monoclinic PtTe₅(001) slab (P2/m)
functional: BEEF-vdW, on RPBE's structures
remark: relaxed again to a volume 10% larger than its try's
H adsorption energy (BEEF-vdW): 0.73 eV
BEEF-vdW adsorption energy of OOH: 4.08 eV
BEEF-vdW adsorption energy difference E_ads(H) − E_ads(OOH): -3.35 eV

tetragonal RbMn₆Ge₂ (P4/mmm)
functional: r2SCAN
volume: 20.9 A^3/atom

monoclinic Ba₅YO₆ (C2/m)
functional: r2SCAN+rVV10
net spin moment: 0.00 μB per atom

tetragonal LiRuAlSi (P4mm)
functional: r2SCAN
net spin moment: 0.00 μB per atom

cubic BaCuAl (P2₁3)
functional: r2SCAN
volume: 26.6 A^3/atom

tetragonal K₈Hg₂In₅VTe₁₆ (P4̄2m)
functional: r2SCAN+rVV10
ρ: 5.23 g cm⁻³
E_compound − E_competing phases: 38 meV atom⁻¹
cohesive energy Ec: 2.88 eV atom⁻¹

tetragonal MnTi₂O₆ (I4₁/amd)
functional: r2SCAN
E_f: -2.84 eV atom⁻¹

tetragonal MnTi₂N₃ (I4/mmm)
functional: r2SCAN
shear modulus of elasticity: 160 GPa
elastic modulus: 393 GPa

Hf11N15 (C2/m)
functional: r2SCAN
volume: 13.4 A^3/atom

Mn2As (P-43m)
functional: r2SCAN
E_f: -0.34 eV atom⁻¹

rhombohedral AlVO₃ (R3̄)
functional: r2SCAN+U+rVV10
volume: 9.3 A^3/atom

monoclinic Ba₂PdSi(001) slab (P2₁/m)
functional: r2SCAN
surface energy per unit area: 0.37 J m⁻²

cubic HfTaRu₂ (Fm3̄m)
functional: r2SCAN
maximum local magnetic moment: 0.20 μB
μ0M: 0.06 T
abs((N_↑ − N_↓)/(N_↑ + N_↓)) at EF: 41 %

monoclinic LiAg₃Te₂ (P2₁/c)
functional: r2SCAN
E_f: -0.32 eV atom⁻¹

Cr2VO5 (Cmcm)
functional: r2SCAN
ρ: 4.51 g cm⁻³
E_compound − E_competing phases: 51 meV atom⁻¹
cohesive energy Ec: 5.69 eV atom⁻¹

orthorhombic Sr₂YCu₃O₇ (Pmmm)
functional: r2SCAN
ρ: 5.83 g cm⁻³
E_compound − E_competing phases: 19 meV atom⁻¹
cohesive energy Ec: 5.10 eV atom⁻¹
DOS at the Fermi level: 0.18 per eV per atom

orthorhombic Mg₂OS (Pmmn)
functional: HSE06
calculated bandgap energy: 4.36 eV

monoclinic Cr₂₂VReO₇₂ (Pm)
functional: r2SCAN+rVV10
volume: 13.8 A^3/atom

triclinic Cs₂GaBTe₅ (P1̄)
functional: r2SCAN+rVV10
volume: 37.9 A^3/atom

ScNb2O6 (P21/c), (10-1) surface
functional: r2SCAN
surface energy per unit area: 0.97 J m⁻²

orthorhombic Zr₄N₅ (Cmcm)
functional: r2SCAN
net spin moment: 0.00 μB per atom

rhombohedral Hf₂₁TlGeC₁₄Sb₁₃ (R3)
functional: r2SCAN
ρ: 9.28 g cm⁻³
E_compound − E_competing phases: 18 meV atom⁻¹
cohesive energy Ec: 6.38 eV atom⁻¹
DOS at the Fermi level: 0.22 per eV per atom

orthorhombic BaCuInS₃ (Cmcm)
functional: r2SCAN
E_f: -1.21 eV atom⁻¹

orthorhombic Zr₆AlC₄ (Cmcm), point defect Heᵢ
functional: r2SCAN
Δμ_tot of the cell upon incorporation of a single He atom: -1.08 μB

CdSiN2 (Pna21), (100) surface
functional: r2SCAN+rVV10
ionisation energy: 5.26 eV

melilite-type Ba₂ZnGe₂OS₆(211) slab
functional: r2SCAN
surface energy per unit area: 0.51 J m⁻²

RbCd17Zn17InSe36 (P1)
functional: HSEsol
volume: 25.4 A^3/atom

cubic Ag₂Sc₂SF₆ (Fd3̄m)
functional: HSE06
calculated bandgap energy: 3.36 eV

WMn3B4 (Pm)
functional: r2SCAN
incompressibility: 255 GPa

triclinic Sc₃Ge₆SbTe₁₂ (P1̄)
functional: r2SCAN+rVV10
E_f: -0.49 eV atom⁻¹

KAgY2F8 (P21/m)
functional: r2SCAN
hole self-trapping energy: 1.86 eV
ε_STH − ε_VBM: 3.84 eV

trigonal CsSc₄SnO₂Te₂(101̄0) slab (P3̄m1)
functional: r2SCAN
surface energy per unit area: 0.22 J m⁻²